Calculated properties

Crystal	Space group	Method	Result
La2ScNi9	R-3m, no. 166	SevenNet-0 (machine-learned potential)	bulk modulus 127 GPa
CsNaOsO4	I-4, no. 82	DFT (r2SCAN)	volume 23.3 Å³/atom